Computed values

ordered Ge₀.₅Si₀.₅O₂ [P6̄m2], at the lattice parameters of HfSiO₄ / PBE / mean electron mass: 0.37 m_e